Computed values

r²SCAN+rVV10 run on α-cristobalite SiO2(101) with 4.9 single silanols per nm², reaction OH* + EtSH → SEt* + H2O (surface group's replacement), 1.63 nm² cell finished: new Si-S bond length in the product = 2.13 Å